DFT results

Co2NbPd [P4/mmm] was studied in DFT-r2SCAN, where its bare intraband plasma frequency ħω_p equals 3.53 eV, its unscreened plasma energy (minimum over polarisation directions) equals 3.35 eV, its lowest plasmon energy equals 9.34 eV, its αs (opaque sample) equals 36 %, its visible light transmittance of a 10 nm film equals 7 % and its hyperbolic bandwidth equals 0.00 eV.
Within DFT-r2SCAN, NbV6W2 [P-1] is found to have a mean Bader atomic volume of niobium of 17.8 Å³, a mean Bader atomic volume of vanadium of 12.4 Å³ and a mean Bader atomic volume of tungsten of 19.2 Å³.
Within r2SCAN+rVV10, Sc2Te6Tl3Tm [C2/m] is found to have a hole effective mass mh* normal to the (001) plane of 0.13 m₀, a hole mass along the a-axis of 0.28 m₀ and a m*h,b of 0.28 m₀.
Within DFT-r2SCAN, BaO6PoTi [P-31c] is found to have a minimum titanium–oxygen bond distance d_min of 1.97 Å, a minimum polonium–oxygen bond distance d_min of 2.05 Å and a minimum barium–oxygen bond distance d_min of 2.73 Å.
Within DFT-r2SCAN, Y2Cu4Ga3Sn [P-4m2] is found to have an average Bader charge of Y of 1.72 e, an average Bader charge of Cu of -0.59 e, an average Bader charge of Ga of -0.31 e and an average Bader charge of Sn of -0.17 e.
Within DFT-r2SCAN, Cr3NaSe8V2 [C2/m] is found to have an effective valence band density of states (300 K) of 1e+20 cm⁻³, a separation of the two highest valence bands in the VBM spin channel of 0.00 eV and an energy separation between the spin-up and spin-down valence-band maxima of 0.28 eV.
Ge2Sc3 [P4/mbm] was studied in DFT-r2SCAN, where its D(EF) equals 0.89 per eV per atom.
SrCaCu2P2 [P-3m1] was studied in DFT-r2SCAN, where its elastic constant C11 equals 182 GPa, its elastic constant C12 equals 39.9 GPa, its elastic constant C13 equals 38.3 GPa, its elastic constant C33 equals 110 GPa, its elastic constant C44 equals 45.7 GPa and its elastic constant C14 equals 4.4 GPa.
Tl2Mg(SeO4)2·6H2O [P21/c] was studied in r2SCAN + spin-orbit coupling, where its SOC-induced valence-band spin splitting equals 0.00 meV, its valence-band spin-splitting constant equals 0.00 eV Å, its magnitude of the conduction-band spin splitting equals 0.00 meV and its coefficient α of the linear-in-k spin splitting in the conduction band equals 0.00 eV Å.
Within DFT-r2SCAN, Ga2MgN4Si [I-42m] is found to have a me* of 0.28 m₀.
The 121Sb Mössbauer parameters of Ga2Sb2Zr5 [Cmce] was studied in DFT-r2SCAN, where its Sb IS vs. InSb equals 1.59 mm/s, its quadrupole coupling eQV_zz at the Sb site equals -2.90 mm/s, its zz component of the Sb electric-field-gradient tensor in its principal axis system equals 6.60 ×10²¹ V/m² and its EFG asymmetry parameter η at the Sb site equals 0.68.
Within DFT-r2SCAN, Lu6Mn23 [Fm-3m] (remark: metallic, and in good metals electrons carry most of the heat) is found to have a B/G of 1.08, a longitudinal wave velocity of 4.53 km s⁻¹, a transverse elastic wave velocity vt of 2.92 km s⁻¹, an average sound velocity of 3.20 km s⁻¹, a TD of 371 K and a minimum lattice thermal conductivity of 0.87 W/(m K).
Within DFT-r2SCAN, Sc3P2 [Pnma] is found to have a reflectance trough wavelength of 580 nm and a R at the reflectance dip of 28 %.
Within DFT-r2SCAN, Sc4SrZn5 [P4/mmm] is found to have a minimum scandium–zinc bond distance d_min of 2.83 Å and a minimum strontium–zinc bond distance d_min of 3.31 Å.
Within DFT-r2SCAN, Se6SnTa3 [P6_3/mcm] is found to have an imaginary part of the interband dielectric function at 3 eV of 12 and an imaginary part of the interband dielectric function at 5 eV of 13.
PtTe2 [Pnma] was studied in r2SCAN+rVV10, where its CIELAB lightness equals 82, its a* coordinate in CIELAB color space equals -1, its CIELAB yellow-blue coordinate b* equals 1 and its C*ab equals 2.